At the r2SCAN level, an unsupported Ø 0.86 nm nanowire with [110] axial orientation, made of RhSi (space group P213) (30 atoms per repeat, as Rh15Si15, 300 K, current along the wire) (remark: not checked against measurements; magnetic here, unlike the bulk, perhaps spuriously; functionals differ widely on its moments; another spin state competes; the k-mesh may miscount a channel) shows a G_ball (ΔEF = -0.2 eV) of 1.55 G₀, a G_ball (ΔEF = -0.1 eV) of 0.875 G₀, a G_ball (ΔEF = +0.1 eV) of 1.05 G₀ and a G_ball (ΔEF = +0.2 eV) of 1.36 G₀. According to RPBE on rescaled r2SCAN geometries, an unsupported Ø 0.77 nm nanowire with [111] axial orientation, made of Ag (space group Fm-3m) (19 atoms per repeat, 300 K, current along the wire) (remark: not checked against measurements) has a ballistic conductance of 5.46 G₀, a ballistic conductance per unit area of 0.871 ×10¹⁵ S/m², a ballistic G/A as a fraction of the bulk value of 1.05 and a fraction of bulk conductivity at the same constant scattering time of 0.687. At the r2SCAN level, a free-standing 0.85 nm diameter [100] nanowire of CoSi2 (space group Fm-3m) (24 atoms per repeat, as Co8Si16, 300 K, current along the wire) (remark: not checked against measurements; magnetic here, unlike the bulk, perhaps spuriously; functionals differ widely on its moments; very sensitive to the Fermi level; a lower magnetic state may have been missed) shows a ballistic conductance of 1.46 G₀, a ballistic conductance per unit area of 0.201 ×10¹⁵ S/m², a ballistic G/A as a fraction of the bulk value of 0.253, a fraction of bulk conductivity at the same constant scattering time of 0.0855 and a ratio of majority-spin to total ballistic conductance of 48 %. According to PBEsol on rescaled r2SCAN geometries, an unsupported Ø 0.81 nm nanowire with [2-1-10] axial orientation, made of Os (space group P63/mmc) (10 atoms per repeat, 300 K, current along the wire) (remark: not checked against measurements; functionals differ widely on its moments; its moments gain little, and may vanish with more k-points) has a ballistic conductance of 10.4 G₀, a ballistic conductance per unit area of 1.58 ×10¹⁵ S/m², a ballistic G/A as a fraction of the bulk value of 1.33 and a fraction of bulk conductivity at the same constant scattering time of 0.661. According to r2SCAN on rescaled PBEsol geometries, an unsupported Ø 0.78 nm nanowire with [100] axial orientation, made of CoAl (space group Pm-3m) (12 atoms per repeat, as Al6Co6, 300 K, current along the wire) (remark: not checked against measurements) has a G_ball (ΔEF = -0.2 eV) of 7.93 G₀, a G_ball (ΔEF = -0.1 eV) of 7.14 G₀, a G_ball (ΔEF = +0.1 eV) of 5.23 G₀ and a G_ball (ΔEF = +0.2 eV) of 4.97 G₀. At the RPBE on rescaled r2SCAN geometries level, a free-standing 0.63 nm diameter [110] nanowire of Ir (space group Fm-3m) (6 atoms per repeat, 300 K, current along the wire) (remark: not checked against measurements; the relaxation wasn't fully converged; functionals differ widely on its moments) shows a G_ball (ΔEF = -0.2 eV) of 8.40 G₀, a G_ball (ΔEF = -0.1 eV) of 8.21 G₀, a G_ball (ΔEF = +0.1 eV) of 8.31 G₀ and a G_ball (ΔEF = +0.2 eV) of 6.63 G₀. According to r2SCAN, an unsupported Ø 2.11 nm nanowire with [100] axial orientation, made of Al (space group Fm-3m) (88 atoms per repeat, 300 K, current along the wire) (remark: not checked against measurements; the k-mesh may miscount a channel) has a ballistic conductance of 47.4 G₀, a ballistic conductance per unit area of 1.05 ×10¹⁵ S/m², a ballistic G/A as a fraction of the bulk value of 0.711 and a fraction of bulk conductivity at the same constant scattering time of 0.543. At the PBEsol + non-self-consistent spin-orbit coupling on rescaled r2SCAN geometries level, an unsupported Ø 0.83 nm nanowire with [110] axial orientation, made of Ta (space group Im-3m) (14 atoms per repeat, 300 K, current along the wire) (remark: not checked against measurements; functionals differ widely on its moments) shows a ballistic conductance of 4.48 G₀, a ballistic conductance per unit area of 0.651 ×10¹⁵ S/m², a ballistic G/A as a fraction of the bulk value of 0.361 and a fraction of bulk conductivity at the same constant scattering time of 0.148. At the r2SCAN level, an unsupported Ø 0.79 nm nanowire with [110] axial orientation, made of Mo (space group Im-3m) (14 atoms per repeat, 300 K, current along the wire) (remark: not checked against measurements; magnetic here, unlike the bulk, perhaps spuriously) shows a G_ball (ΔEF = -0.2 eV) of 4.74 G₀, a G_ball (ΔEF = -0.1 eV) of 4.62 G₀, a G_ball (ΔEF = +0.1 eV) of 8.10 G₀ and a G_ball (ΔEF = +0.2 eV) of 8.09 G₀. According to PBEsol on rescaled r2SCAN geometries, an unsupported Ø 0.48 nm nanowire with [110] axial orientation, made of WSi2 (space group I4/mmm) (6 atoms per repeat, as W2Si4, 300 K, current along the wire) (remark: not checked against measurements; partly reconstructed from the ideal cut; run without spin, though it may be magnetic) has a G_ball (ΔEF = -0.2 eV) of 2.28 G₀, a G_ball (ΔEF = -0.1 eV) of 2.00 G₀, a G_ball (ΔEF = +0.1 eV) of 1.12 G₀ and a G_ball (ΔEF = +0.2 eV) of 2.71 G₀. According to PBEsol on rescaled r2SCAN geometries, an unsupported Ø 1.33 nm nanowire with [110] axial orientation, made of Au (space group Fm-3m) (23 atoms per repeat, 300 K, current along the wire) (remark: not checked against measurements) has a ballistic conductance of 16.5 G₀, a ballistic conductance per unit area of 0.945 ×10¹⁵ S/m², a ballistic G/A as a fraction of the bulk value of 1.03 and a fraction of bulk conductivity at the same constant scattering time of 0.951. According to r2SCAN, an unsupported Ø 1.55 nm nanowire with [111] axial orientation, made of RhAl (space group Pm-3m) (74 atoms per repeat, as Al37Rh37, 300 K, current along the wire) (remark: not checked against measurements; a slightly lower magnetic state may exist; the k-mesh may miscount a channel) has a G_ball (ΔEF = -0.2 eV) of 9.97 G₀, a G_ball (ΔEF = -0.1 eV) of 9.31 G₀, a G_ball (ΔEF = +0.1 eV) of 6.19 G₀ and a G_ball (ΔEF = +0.2 eV) of 5.47 G₀.